First-principles data

* amorphous InGaZnO4 generated with a cooling rate of 3 K/ps, In atom (neighbours O at 2.08, 2.14, 2.15, 2.22, 2.24 and 2.30 Å; nearest metal Zn at 2.92 Å; 4.73 Å from the defect) at an O vacancy (charge +1; the missing O was bonded to 1 Ga and 2 Zn; nearest metals Ga at 1.8 Å, Zn at 2.1 Å, Zn at 2.1 Å, Zn at 3.2 Å and Zn at 3.5 Å): r2SCAN (remark: a learned potential made the glass; this form is never the stable one in HSE06) N_s↑ − N_s↓ in the atom's PAW sphere 0.003 electrons, p-orbital spin population in the atom's PAW sphere 0.000 electrons, spin-up minus spin-down d occupation in the atom's PAW sphere 0.000 electrons
* amorphous 2:3:1 indium-gallium-zinc oxide, O atom (neighbours Ga at 1.85 Å (which has 4 O), Zn at 2.05 Å (5 O), In at 2.24 Å (6 O); 3.04 Å from the defect) at an O vacancy (charge +1; the missing O was bonded to 1 In and 2 Ga; nearest metals Ga at 1.7 Å, In at 2.1 Å, Ga at 2.3 Å, Ga at 3.2 Å and Ga at 3.7 Å): LAK on r2SCAN geometries (remark: a learned potential made the glass; this form is never the stable one in HSE06) N_s↑ − N_s↓ in the atom's PAW sphere 0.006 electrons, p-orbital spin population in the atom's PAW sphere 0.049 electrons
* amorphous 1:3:2 indium-gallium-zinc oxide, O atom (neighbours Ga at 1.79 Å (which has 3 O), Ga at 1.99 Å (5 O), In at 2.14 Å (5 O); 2.1 Å from the defect) at an O vacancy (charge +1; the missing O was bonded to 2 Ga and 1 Zn; nearest metals Zn at 2.0 Å, Ga at 2.3 Å, Ga at 2.4 Å, Ga at 3.0 Å and In at 3.4 Å): r2SCAN (remark: a learned potential made the glass; this form is never the stable one in HSE06) N_s↑ − N_s↓ in the atom's PAW sphere 0.008 electrons, p-orbital spin population in the atom's PAW sphere 0.066 electrons
* amorphous Ga-Zn oxide (Ga:Zn = 1:5), Zn atom (neighbours O at 1.98, 2.00, 2.01 and 2.18 Å; nearest metal Zn at 2.71 Å; 3.96 Å from the defect) at interstitial H (charge 0; as H on metal; nearest metals Zn at 1.7 Å, Zn at 1.7 Å, Ga at 2.9 Å, Zn at 3.0 Å and Zn at 3.1 Å): HSE06 on r2SCAN geometries (remark: a learned potential made the glass; the structure isn't a minimum in HSE06; this form is never the stable one in HSE06) N_s↑ − N_s↓ in the atom's PAW sphere -0.002 electrons, p-orbital spin population in the atom's PAW sphere 0.000 electrons, spin-up minus spin-down d occupation in the atom's PAW sphere 0.003 electrons
* amorphous Ga-Zn oxide (Ga:Zn = 1:1), Ga atom (neighbours O at 1.81, 1.86, 1.87 and 1.91 Å; nearest metal Ga at 3.05 Å; 4.68 Å from the defect) at an O vacancy (charge +1; the missing O was bonded to 1 Ga and 3 Zn; nearest metals Ga at 1.8 Å, Zn at 2.1 Å, Zn at 2.7 Å, Ga at 2.8 Å and Zn at 3.1 Å): LAK on r2SCAN geometries (remark: a learned potential made the glass; this form is never the stable one in HSE06) N_s↑ − N_s↓ in the atom's PAW sphere 0.002 electrons, p-orbital spin population in the atom's PAW sphere 0.003 electrons, spin-up minus spin-down d occupation in the atom's PAW sphere 0.001 electrons
* amorphous 5:1:6 indium-gallium-zinc oxide, Zn atom (neighbours O at 1.94, 1.94, 2.02 and 2.04 Å; nearest metal Zn at 3.04 Å; 4.36 Å from the defect) at interstitial H (charge 0; as H on metal; nearest metals Zn at 1.7 Å, In at 2.5 Å, Zn at 3.1 Å, In at 3.1 Å and In at 3.3 Å): r2SCAN (remark: a learned potential made the glass; the structure isn't a minimum in HSE06; this form is never the stable one in HSE06) N_s↑ − N_s↓ in the atom's PAW sphere -0.001 electrons, p-orbital spin population in the atom's PAW sphere 0.002 electrons, spin-up minus spin-down d occupation in the atom's PAW sphere 0.006 electrons
* amorphous 5:1:3 indium-gallium-zinc oxide, O atom (neighbours Zn at 1.91 Å (which has 4 O), In at 2.06 Å (3 O), In at 2.16 Å (6 O), Zn at 2.21 Å (5 O); 3.43 Å from the defect) at an O vacancy holding one H (charge 0; as H on metal; the missing O was bonded to 2 In, 1 Ga and 1 Zn; nearest metals Ga at 2.0 Å, In at 2.1 Å, In at 2.2 Å, Zn at 2.4 Å and In at 3.4 Å): LAK on r2SCAN geometries (remark: a learned potential made the glass; this form is never the stable one in HSE06) N_s↑ − N_s↓ in the atom's PAW sphere 0.003 electrons, p-orbital spin population in the atom's PAW sphere 0.051 electrons
* amorphous oxide of In and Ga in the atomic ratio 1:5, In atom (neighbours O at 2.08, 2.11, 2.18, 2.18 and 2.35 Å; H at 2.00 Å; nearest metal Ga at 3.08 Å; 2.0 Å from the defect) at an O vacancy holding two H (charge +1; as two H on metals; the missing O was bonded to 1 In and 3 Ga; nearest metals Ga at 2.1 Å, Ga at 2.3 Å, In at 2.3 Å, Ga at 2.9 Å and In at 3.6 Å): r2SCAN (remark: a learned potential made the glass; the structure isn't a minimum in HSE06; this form is never the stable one in HSE06) N_s↑ − N_s↓ in the atom's PAW sphere 0.001 electrons, p-orbital spin population in the atom's PAW sphere 0.000 electrons, spin-up minus spin-down d occupation in the atom's PAW sphere 0.001 electrons
* amorphous 1:4:1 indium-gallium-zinc oxide, Ga atom (neighbours O at 1.83, 1.86, 1.88 and 1.90 Å; nearest metal Zn at 2.84 Å; 4.01 Å from the defect) at an O vacancy (charge +1; the missing O was bonded to 3 Ga; nearest metals Ga at 1.6 Å, Ga at 1.8 Å, Ga at 2.4 Å, Ga at 3.6 Å and Ga at 3.7 Å): HSE06 on r2SCAN geometries (remark: a learned potential made the glass; this form is never the stable one in HSE06) N_s↑ − N_s↓ in the atom's PAW sphere 0.003 electrons, p-orbital spin population in the atom's PAW sphere 0.005 electrons, spin-up minus spin-down d occupation in the atom's PAW sphere 0.002 electrons
* amorphous oxide of In and Zn in the atomic ratio 1:5, Zn atom (neighbours O at 1.87, 1.91, 1.98 and 2.01 Å; nearest metal Zn at 2.77 Å; 3.29 Å from the defect) at interstitial H (charge 0; as H on metal; nearest metals Zn at 1.7 Å, Zn at 1.8 Å, Zn at 2.1 Å, Zn at 3.0 Å and Zn at 3.1 Å): HSE06 on r2SCAN geometries (remark: a learned potential made the glass; the structure isn't a minimum in HSE06; this form is never the stable one in HSE06) N_s↑ − N_s↓ in the atom's PAW sphere -0.002 electrons, p-orbital spin population in the atom's PAW sphere -0.001 electrons, spin-up minus spin-down d occupation in the atom's PAW sphere 0.006 electrons
* amorphous oxide of In and Ga in the atomic ratio 1:1, In atom (neighbours O at 2.05, 2.05, 2.12, 2.19 and 2.20 Å; nearest metal Ga at 3.13 Å; 2.35 Å from the defect) at an O vacancy (charge +1; the missing O was bonded to 1 In and 2 Ga; nearest metals Ga at 1.8 Å, Ga at 1.9 Å, In at 2.3 Å, In at 3.5 Å and Ga at 3.6 Å): LAK on r2SCAN geometries (remark: a learned potential made the glass; this form is never the stable one in HSE06) N_s↑ − N_s↓ in the atom's PAW sphere -0.002 electrons, p-orbital spin population in the atom's PAW sphere -0.001 electrons, spin-up minus spin-down d occupation in the atom's PAW sphere 0.003 electrons
* amorphous 2:1:2 indium-gallium-zinc oxide, O atom (neighbours Zn at 2.01 Å (which has 4 O), In at 2.13 Å (4 O), In at 2.17 Å (5 O), Zn at 2.24 Å (5 O); 3.65 Å from the defect) at an O vacancy (charge +1; the missing O was bonded to 3 In; nearest metals In at 2.1 Å, In at 2.2 Å, In at 2.6 Å, In at 3.3 Å and Zn at 3.5 Å): HSE06 on r2SCAN geometries (remark: a learned potential made the glass; this form is never the stable one in HSE06) N_s↑ − N_s↓ in the atom's PAW sphere 0.004 electrons, p-orbital spin population in the atom's PAW sphere 0.052 electrons